Computed values

According to HSE06 hybrid DFT, P on Si's site in β-Si3N4 [P63/m] (charge -2, spin 1/2, about C1 symmetry, nucleus: N with 3 Si at 1.72 to 1.75 Å, 3.04 Å from the atom with the most spin) (remark: this charge is never the stable one) has an isotropic ¹⁴N hyperfine coupling a of 4.28 MHz, an axial ¹⁴N hyperfine coupling b (A∥ = a + 2b) of 1.69 MHz, a quadrupole coupling eQVzz/h of ¹⁴N of -2.48 MHz, a field-gradient asymmetry η of 0.16, a net spin on the atom (in its Voronoi cell) of 0.042 electrons and a net s spin on the atom (in its PAW sphere) of 0.002 electrons.
According to scalar-relativistic PBE0, a pair of neutral Rb and Bi atoms in vacuum (lowest electronic state found, classical scattering by the repulsive part of the potential, by centre-of-mass energy) (remark: not checked against measurements) has a momentum-transfer cross section (at 100 eV) of 5.87 Å², a momentum-transfer cross section (at 300 eV) of 3.65 Å², a momentum-transfer cross section (at 1000 eV) of 2.05 Å² and a momentum-transfer cross section (at 3000 eV) of 1.11 Å².
At the harmonic transition-state theory on optB88-vdW//rev-vdW-DF2 level, CH₃CHC(O)CCHC(ads) → CH₂CHC(O)CCHC(ads) + H(ads) on the Mo(110) surface (remark: the same calculation in rev-vdW-DF2 missed its lab check on barriers) shows a log10 of the forward rate constant in s⁻¹ (200 °C) of 9.4, a log10 of the forward rate constant in s⁻¹ (300 °C) of 10.0, a log10 of the forward rate constant in s⁻¹ (400 °C) of 10.4 and a log10 of the backward rate constant in s⁻¹ (300 °C, per site at unit coverages) of 5.3.
According to binary-encounter-Bethe (BEB) theory on Hartree-Fock orbitals with an ωB97M-V threshold, gaseous OsBr (name: osmium monobromide) (remark: not checked against measurements; its ionization threshold is unsure; Hartree-Fock's electronic state may differ from DFT's) has a total electron-impact ionization cross section at 10 eV of 0.221 Å², a total electron-impact ionization cross section at 12 eV of 1.01 Å², a total electron-impact ionization cross section at 15 eV of 2.73 Å², a total electron-impact ionization cross section at 20 eV of 5.26 Å², a total electron-impact ionization cross section at 30 eV of 8.09 Å² and a total electron-impact ionization cross section at 50 eV of 9.92 Å².
At the r2SCAN meta-GGA level, a Zn atom (neighbours O at 2.01, 2.08 and 2.11 Å; H at 1.70 Å; nearest metal Ga at 2.97 Å; 1.7 Å from the defect) at interstitial H (charge -1; as H on metal; nearest metals Zn at 1.7 Å, Zn at 1.7 Å, Zn at 2.9 Å, Ga at 3.0 Å and Zn at 3.3 Å) in amorphous multicomponent oxide with In, Ga and Zn cations in a mole ratio of 1:3:6 (remark: not checked against measurements; a learned potential made the glass; usually not the lowest form at this charge; includes a lasting rearrangement of the glass; without the cell's charged background, about 0.2 eV higher per unit of positive charge; with the core hole its sign may differ) shows an initial-state Zn 1s binding-energy shift (relative to its element's mean in the defect-free film) of 0.83 eV and an initial-state Zn 1s binding-energy shift (relative to the same atom without the defect) of 0.58 eV.
According to r2SCAN meta-GGA, alpha-ThSi2-type LaSi₂ [I4₁/amd] has a lattice constant a of 4.376 Å and a lattice constant c of 13.696 Å. Experimentally, it has a = 4.31, c = 13.8 Å (β, α-ThSi2 type).
According to ωB97M-V//ωB97X-D3(BJ), the gas-phase ion-pair formation e⁻ + Mo(NtBu)(NMe2)2 → Mo(NtBu)(NMe2)⁺ + NMe2⁻ + e⁻ (remark: not checked against measurements; a ground state's spin is unsure) has a thermochemical threshold energy at 0 K of 8.95 eV.
According to GGA-PBEsol, the band of the bend of SiH bonded to Ge and two Si (2 modes per cell) at the reacting site before the step H* + H* → H2(g) (at the two atoms of one dimer (Si-H and Ge-H)) on otherwise clean Si(001)-2×1 (2.4 nm² cell) (remark: not checked against measurements; rough, from few k-points) has an infrared intensity (per cell, summed over both in-plane directions) of 980 km/mol.
According to PBEsol ΔSCF on r²SCAN+rVV10 geometries, an F atom (bonded to Si of the surface) of reacted CF3 (split into CF2 (on Si) and F (on Si)) on clean NiSi(010) (Pnma setting, b the shortest axis) (coverage 0.89 per nm²) (remark: not checked against measurements; the thin slab distorts; the surface is metastable, as it has a lower form; other products may be lower) has a core-level F 1s binding-energy shift (relative to F bonded to H in gaseous HF, after adding the adsorbate-free surface's work function) of -4.64 eV.
According to r²SCAN+rVV10, one Hf atom adsorbed on freestanding graphene with an SW defect (where it lands) has a Bader charge of Hf of 1.58 e, a Hirshfeld moment of Hf of 0.00 μB, a net spin moment of 0 μB and a shortest Hf-C distance of 2.14 Å.
At the r²SCAN+rVV10 level, one Mg atom on a substrate-free GaS single layer with an isolated S vacancy in the uppermost S plane (where it lands from above, in a periodic sheet of 63 atoms) shows a highest filled level relative to the vacuum (on the atom's side) of -5.14 eV and a lowest empty level relative to the vacuum (on the atom's side) of -3.68 eV.
At the RPBE//rev-vdW-DF2 level, the reaction N(CH3)2* + N2H4* → HN(CH3)2* + NH2NH* on Mo/N-terminated β-Mo2N(001) (remark: not checked against measurements) shows a reaction energy (each species adsorbed separately) of -0.66 eV.
According to HSE06 ΔSCF on r²SCAN+rVV10 geometries, an O atom (bonded to C, and to Al of the surface) of intact adsorbed CoCp(CO)2 on OH-terminated amorphous Al₂O₃ (7.2 OH nm⁻²) (coverage 0.90 per nm²) (remark: its lab check passed, but had no case like this; one small patch, and a learned potential made the glass; the surface is metastable, as it has a lower form) has a core-level O 1s binding energy (from the vacuum level of the adsorbate-free surface, calibrated to one measured line) of 539.25 eV and a core-level O 1s binding-energy shift (relative to the substrate's own line) of 3.26 eV.
According to r²SCAN + T-matrix and Boltzmann transport, phosphorus replacing hafnium (P_Hf) in monoclinic HfO₂ [P2₁/c] (charge +1, P relaxed off the site, no free-carrier scattering, 1e20 defects/cm³, averaged over directions) (remark: this method missed its lab check on dopants that give free carriers; the defect's scattering is probably a little low; the host's anharmonic force constants fit less well than usual) has a lattice thermal conductivity at 300 K (with only the defect's force-constant change) of 8.61 W/(m K).
According to LAK on r²SCAN geometries, an In atom (bonded to 5 O; to 6 O without the defect; 2.62 Å from the defect) at an O vacancy (charge +2; the missing O was bonded to 1 In, 1 Ga and 1 Zn; nearest metals In at 2.6 Å, Zn at 2.7 Å, Zn at 2.8 Å, Ga at 2.9 Å and In at 3.1 Å) in a-InGaZnO₄ cooled at a rate of 270 × 10¹² K/s (remark: such values missed their lab check, which had only other elements; a learned potential made the glass; includes a lasting rearrangement of the glass) has a quadrupole coupling C_Q of ¹¹⁵In of 297 MHz.
According to scalar-relativistic r²SCAN, an isolated pair of neutral He and S atoms (lowest electronic state found, relative to the separate atoms) (remark: not checked against measurements) has an interaction energy (0.05 Å apart) of 6613.5 eV, an interaction energy (0.07 Å apart) of 4238.5 eV, an interaction energy (0.1 Å apart) of 2536.3 eV, an interaction energy (0.125 Å apart) of 1787.7 eV, an interaction energy (0.15 Å apart) of 1321.1 eV and an interaction energy (0.2 Å apart) of 800.6 eV.
According to rev-vdW-DF2//r²SCAN+rVV10, the reaction H(g) + Cl* → HCl(g) (abstraction by a radical) at a surface C atom on 4H-SiC(0001̄), otherwise H-terminated (a neighbouring C bears H, 0.98 nm² cell) (remark: not checked against measurements) has an adsorption energy before reaction (negative if bound) of -0.05 eV, a reaction energy (from the separated reactants to the separated products) of -0.91 eV, a reaction energy (from the separated reactants to the adsorbed products, before desorption) of -1.10 eV and a desorption energy of the gaseous product of 0.19 eV.
At the ωB97M-V/SMD//B3LYP-D4 level, the second transition state in the aqueous cleavage of the Si-N bond of Si(NH2)3-NHSiH3 (a cluster model of silicon nitride) by HCl (3 further explicit waters, etchant at 1 mol/L, its parts already together, associative path; at this point: Si-N breaks) shows a Si-N Wiberg bond order (bond to the leaving group) of 0.10, an intrinsic atomic orbital charge on the central Si of 1.62 e and an intrinsic atomic orbital charge on the leaving N of -1.01 e.
According to ωB97M-V//ωB97X-D3(BJ), the gas-phase dissociative electron attachment e⁻ + AlCl2(NMe2) → AlCl(NMe2) + Cl⁻ (remark: not checked against measurements) has a thermochemical threshold energy at 0 K of 1.61 eV.
At the ωB97M-V//ωB97X-D3(BJ) level, the gas-phase dissociative ionization e⁻ + SnCl3(SMe) → SnCl3 + SMe⁺ + 2 e⁻ (remark: not checked against measurements) shows a thermochemical threshold energy at 0 K of 11.93 eV.
At the r²SCAN + SOC level, Au₂Si₂Sr [I4/mmm] (r2SCAN structure) shows a mean Fermi velocity of 9.02 ×10⁵ m/s.
At the DFT-LDA level, Gd-doped wurtzite GaN with Gd on 8.33% of cation sites ((0001) film at -3% biaxial strain, one quasi-random Ga44Gd4N48 cell, lowest unconstrained path found for polarization reversal in 48 formula units) (remark: not checked against measurements) shows a switching barrier of 108.8 meV per formula unit.
According to rev-vdW-DF2, HCOOH(ad) on a Ru(0001) slab preloaded with 1.3 C5H4Et groups per nm² (1.59 nm² cell) has a shortest bond from adsorbate O to surface Ru of 2.20 Å, a longest O-C bond length within the adsorbate of 1.31 Å, a C-H bond length within the adsorbate of 1.10 Å and a O-H bond length within the adsorbate of 1.04 Å.
According to HSE06 on r²SCAN geometries, an O atom (neighbours Ga at 1.87 Å (which has 3 O), Ga at 1.88 Å (4 O), Ga at 2.09 Å (5 O); 2.49 Å from the defect) at an O vacancy (charge +1; the missing O was bonded to 3 Ga and 1 Zn; nearest metals Ga at 1.7 Å, Ga at 2.1 Å, Ga at 2.1 Å, Zn at 2.7 Å and Ga at 3.5 Å) in amorphous gallium-zinc oxide (5:1 Ga:Zn) (remark: not checked against measurements; a learned potential made the glass; this form is never the stable one in HSE06) has an isotropic ¹⁷O hyperfine coupling of -56.5 MHz, a principal ¹⁷O hyperfine value (smallest in size) of -45.6 MHz, a principal ¹⁷O hyperfine value (middle in size) of -45.8 MHz and a principal ¹⁷O hyperfine value (largest in size) of -78.1 MHz.